[HSE06@PBE] rocksalt calcium selenide(001), film thickness 11.8 Å: ionization potential (IP) = 5.37 eV